Calculated properties

We ran GGA-PBEsol on ordered Mg0.8Zn0.2S0.6Se0.4 (space group R3m, No. 160) (+1% biaxial strain parallel to (0001)) and found that its lowest q = 0 optical phonon frequency ν_opt (minus sign if imaginary) is 35.31 1/cm, its direction-averaged optical dielectric constant is 4.839, its mean long-wavelength refractive index is 2.200 and its birefringence Δn (ne − no) is -0.060. When Sc2N (space group R-3m, No. 166) is calculated with HSE06+D3(BJ), the lowest q = 0 optical phonon frequency ν_opt (minus sign if imaginary) is 63.66 1/cm.